According to DFT-HSE06, interstitial F near the interface of Si4O5N2 on Si(001) (0.6 Å into the amorphous Si4O5N2 from interface 2, bonded to 1 Si at charge +1, bonded to 1 Si at charge -1) (remark: one site in one model; includes a wider rearrangement of the stack; its rebonding leaves an atom further out short of a bond; this method missed its lab check; includes rebonding) has an energy level above the valence band of silicon for a vertical change of charge state from 0 to +1 of 0.48 eV, an E(q = +1, geometry of q = 0) − E(q = +1, relaxed geometry) of 0.20 eV and a 1D configuration coordinate offset ΔQ, charge states +1/0 of 4.0 amu^½ Å.

At the DFT-HSE06 level, As on Si's site near the interface of SiO2 on Si(001) (model 3) (interface 2, depth 1.6 Å into a-SiO₂, 4 oxygen neighbors) (remark: one site in one model; not converged with the cell's size; this method missed its lab check; includes rebonding) shows an energy level above the valence band of silicon for a vertical change of charge state from +1 to 0 of 1.09 eV, an E(q = 0, geometry of q = +1) − E(q = 0, relaxed geometry) of 0.56 eV, an energy level above the valence band of silicon for a vertical change of charge state from 0 to +1 of -0.10 eV, an E(q = +1, geometry of q = 0) − E(q = +1, relaxed geometry) of 0.62 eV and a 1D configuration coordinate offset ΔQ, charge states +1/0 of 9.5 amu^½ Å.